First-principles data

Compound	Symmetry	System	Method	Outer atoms move out from slab middle (Te) [Å]
GeVTe₆	C2/m	(201)-oriented surface, outermost layer half a plane of Te, subsurface Te, Te, half a plane of Te and V	r²SCAN+rVV10	-0.06